{"compound": "full-Heusler SnHfNi2", "space_group": "#225", "system": "compare: mixture", "method": "BEEF-vdW", "BEEF-vdW formation energy [eV/atom]": -0.474, "standard deviation σ_BEEF of the formation energy E_f [eV/atom]": 0.088, "spread of ΔE = E − E(competing-phase mixture) [meV/atom]": 72, "share of ensemble functionals that energetically favor it over the mixture of competing phases [%]": 41}
{"compound": "BaNi2Ge", "space_group": "Pmmn", "system": "compare: mixture", "method": "BEEF-vdW", "BEEF-vdW formation energy [eV/atom]": -0.394, "standard deviation σ_BEEF of the formation energy E_f [eV/atom]": 0.078, "spread of ΔE = E − E(competing-phase mixture) [meV/atom]": 30, "share of ensemble functionals that energetically favor it over the mixture of competing phases [%]": 64}
{"compound": "RhZr2Ge2", "space_group": "#12", "system": "compare: mixture", "method": "BEEF-vdW", "BEEF-vdW formation energy [eV/atom]": -0.814, "standard deviation σ_BEEF of the formation energy E_f [eV/atom]": 0.134, "spread of ΔE = E − E(competing-phase mixture) [meV/atom]": 9, "share of ensemble functionals that energetically favor it over the mixture of competing phases [%]": 0.00}